First-principles data

With HSE06, we obtain for HfZr2MoN4 (Pmm2) a computed band gap of 0.00 eV.

With PBEsol, we obtain for rhombohedral Ni2AuAlSb2 (#160) (-2.4% equibiaxial strain in (0001)) a lattice strain Δd/d_0 of the (0001) planes of 3.103 %.